First-principles data

## FeNi3S4 (P-43m, No. 215)
TASK results
remark: doubtful
net spin moment: 0.03 μB per atom

## delafossite LaCuO2 (R-3m, No. 166), (10-10)-plane biaxial strain: -1.6%
PBEsol+D3(BJ)-ATM results
computed VBM–CBM gap: 2.17 eV